Si3N4 [P3] by r2SCAN meta-GGA -> enthalpy of formation -1.26 eV per atom [experiment: Si3N4 (β, P63): formation enthalpy = -827.8 kJ/mol]
LiYCd2Te4 [P-3m1] by r2SCAN+rVV10 -> enthalpy of formation -0.97 eV per atom
TiZr₃O₈ [I4̄2m, #121] by r2SCAN meta-GGA -> enthalpy of formation -3.62 eV per atom
Li2Y6N7 [R-3m] by DFT (PBEsol) -> enthalpy of formation -1.51 eV per atom
GaAgI₄ [I4̄, #82] by r2SCAN meta-GGA -> enthalpy of formation -0.52 eV per atom
Os₅Sc₁₅C₁₉ [P1̄, #2] by r2SCAN+rVV10 -> enthalpy of formation -0.55 eV per atom
SrTi3N4 [R-3m] by r2SCAN meta-GGA -> enthalpy of formation -1.63 eV per atom
bcc sulfur hexafluoride by r2SCAN+rVV10 -> enthalpy of formation -1.94 eV per atom
Na₃CaFe₂P₃O₁₂ [C2/c, #15] by r2SCAN+U -> enthalpy of formation -2.49 eV per atom
Be₃₀CuBSe₃₂ [Pmm2, #25] by HSE06 hybrid DFT -> enthalpy of formation -0.89 eV per atom
Sr₂K₅O₂ [P4/mmm, #123] by r2SCAN meta-GGA -> enthalpy of formation -1.25 eV per atom
sodium metavanadate [Pm, #6] by r2SCAN+U -> enthalpy of formation -2.32 eV per atom [experiment: NaVO3 (C2/c): formation enthalpy = -1145.8 kJ/mol (298 K)]